First-principles data

According to PBEsol, AuNaTe₄ (space group P2/c, monoclinic) has a mean distance from the Na site to its 6 nearest neighbours of 3.241 Å.